crystal & space group & functional & remark & directionally averaged hole effective mass (harmonic mean) [m_0] \\
\hline
ordered Hf$_{0.5}$Zr$_{1.5}$N$_{2}$O & Amm2 & DFT-r2SCAN & doubtful & 0.612 \\
Al2SnSe & I-42d & r2SCAN-L & doubtful & 0.536 \\
NaAgF2 & C2/m & DFT-PBEsol & doubtful & 1.362 \\
LiCuAg$_{2}$Cl$_{4}$ & I$\bar{4}$2m & WC & - & 0.440 \\